{"formula": "the gas-phase ligand exchange Rh(EtCp)(chd) + AlH3 → RhH(chd) + AlH2(EtCp)", "case": "chd: 1,3-cyclohexadiene", "xc": "PW6B95-D3(BJ)//ωB97X-D3(BJ)", "remark": "not checked against measurements", "enthalpy change of the reaction at 298 K [kJ mol⁻¹]": 143.1}
{"formula": "bare Pd(111) surface", "case": "ordered monolayer of the phosphonic acid C12H27O3P (R-PO(OH)2 → RPO3H* + ½ H2, R = dodecyl), packing density 3.81 molecules/nm², 1 per supercell", "xc": "optB88-vdW on rev-vdW-DF2 geometries", "remark": "this kind of calculation missed its lab check; r2SCAN+rVV10's magnetism here may be an artefact; such changes were mostly too negative; noisy by about 0.05 eV", "change in work function after coating (Δφ) [eV]": -1.18}
{"formula": "β-Si3N4(0001) with 6.0 NH2 and 6.0 NH per nm²", "case": "C atom (in C4FeO4; bonded to O and Fe; one of 4 alike) of the adsorbed product of the step Fe(CO)5 → Fe(CO)4* + CO, coverage 0.67 per nm²", "xc": "PBEsol ΔSCF on r2SCAN+rVV10 geometries", "remark": "not checked against measurements; the product may have lower forms; less sure, as electrons probably drifted into a level that the hole pulls down", "core-level C 1s binding-energy shift (relative to C bonded to O and Fe in gaseous Fe(CO)5, a mean over 5 such atoms) [eV]": -3.22}
{"formula": "Ta(110) clean surface", "case": "reaction Me* → CH2* + H* (ligand's decomposition on a metal; following CH4 → Me* + H), slab model with a 1.23 nm² lateral cell", "xc": "r2SCAN+rVV10", "remark": "not checked against measurements", "energy of reaction [eV]": -0.78, "reaction energy for forming the product at the most favourable site found [eV]": -1.03}
{"formula": "GaN(0001) with every outermost Ga singly capped (NH2:NH3 = 3:1), after adsorptive uptake of 3.8 HCl nm⁻²", "case": "removal of one surface atom as NH3(g), periodic surface cell, 1.05 nm² in area", "xc": "HSE06//r2SCAN+rVV10", "remark": "not checked against measurements; a rebuilt layer, which a real surface needn't reach; an upper bound; the polar slab has an unscreened field", "ΔE_removal at the most favorable site found, with any ligands drawn from the surface [eV]": 0.50}
{"formula": "α-quartz SiO2(0001) with 9.7 OH per nm², all in geminal Si(OH)2 pairs", "case": "etch step (*O)SiF3 + HF(g) + iPrOH(g) → *OH + CH3(CH(CH3)(OH))(g) + SiF4(g) (HF breaking the last Si-O back bond, with iPrOH as the proton's relay; once the site has reacted with 1 HF), periodic surface cell, 1.44 nm² in area", "xc": "RPBE//r2SCAN+rVV10", "remark": "r2SCAN+rVV10 missed its lab check on barriers", "barrier height measured from the adsorbed state [eV]": 2.09, "apparent activation barrier relative to the separated reactants [eV]": 1.47, "transition-state energy relative to the adsorbed products [eV]": 1.54, "largest cumulative energy rise from any state to a later one on the reaction and desorption pathway [eV]": 2.09}
{"formula": "periclase (magnesium oxide)", "case": "iron-on-magnesium substitution (FeMg), charge +2, spin 2, about D4h symmetry, nucleus: Mg with 6 O at 2.06 to 2.14 Å, 3.01 Å from the atom with the most spin, mean of 4 alike", "xc": "PBEsol on HSE06 geometries", "remark": "the isotropic part lacks core polarization", "²⁵Mg Fermi contact term a_iso [MHz]": -0.41, "anisotropic ²⁵Mg hyperfine coupling constant b (A∥ = a + 2b) [MHz]": -0.20}
{"formula": "H-covered Ge(001)-2×1", "case": "reaction H* + H* → H2(g) (recombinative desorption) at facing atoms of two dimer rows (Ge-H and Ge-H), 2.56 nm² cell", "xc": "RPBE//r2SCAN+rVV10", "remark": "not checked against measurements", "net reaction energy to the desorbed, separated products [eV]": 1.33, "energy of reaction to the adsorbed products (desorption not included) [eV]": 1.36, "desorption energy of the gaseous product [eV]": -0.03}